DFT results

compound  symmetry  theory  remark  enthalpy of mixing ΔH_mix from the Fm3̄m end members HfC and HfGe [meV/atom]
Hf₂GeC  P4/mmm  PET-OMAD-S (machine-learned potential)  doubtful: the cell and its end members may not have kept one structure  464.9